Simulation summary

Sn3SiGe2N8 (Cm); rev-vdW-DF2 (remark: doubtful: it includes the strain energy of another functional's geometry); ΔH_mix relative to Sn3Ge3N8 (Imm2) and Sn3Si3N8 (Imm2): -7.354 meV/atom